Formula & Symmetry & System & Method & Remark & Workfunction [eV] \\
\hline
Sc$_{2}$RuGeSi(010) & C2/m & 6.1 Å thick & HSE06 & - & 4.02 \\
IrCo$_{2}$Al(110) & P4/mmm & 5.5 Å thick & HSE06 & - & 4.43 \\
In6Ga2Bi & C2/m & (100) surface, 9.6 Å film & WC & - & 3.95 \\
Sr$_{2}$Pd(101) & I4/mcm & 7.6 Å thick & r²SCAN+SOC & doubtful: the cell's symmetry or starting geometry may have kept it from a lower structure & 2.68 \\
FeCo$_{2}$(110) & C2/m & 3.4 Å thick & HSE06 & doubtful & 3.96 \\
La$_{4}$AgIn(110) & P4/mmm & 5.5 Å thick & r²SCAN+D3(BJ)-ATM & - & 3.16 \\
VPd(001) & P4/nmm & 17.8 Å thick & r²SCAN+D3(BJ)+SOC & - & 4.83 \\
Fe4Ni & - & (10-11) film, about 8 Å thick ({733} on the underlying cubic axes), with Cu for the outermost Fe & PBEsol & - & 4.61 \\
La$_{6}$RuSn$_{2}$(10-10) & P-62m & 14.5 Å thick & HSE06 & - & 2.38 \\
SrRuIrGa$_{2}$(100) & I-4m2 & 6.4 Å thick & HSE03 & - & 3.92 \\
Bi2Te3-type In2Te3 & R-3m & sheet, 3 layers & r2SCAN & - & 5.51 \\
Ca4LaSe5 & - & (001) film, about 15 Å thick ({100} on the underlying cubic axes), with Sr for the outermost Ca & r2SCAN & - & 2.03 \\